DFT results

HISS gives an N dangling bond (backed by two Si) with added H near the interface of Si3N4 on the polar faces of GaN (interface 1 between GaN (Ga face, (0001)) and amorphous Si3N4, 5.4 Å into the Si3N4) (remark: one site in one model; shallow levels aren't counted; a lower structure may be missing; a form with H as a separate proton is probably lower) a stable charge across the gap of GaN of 0.00 e.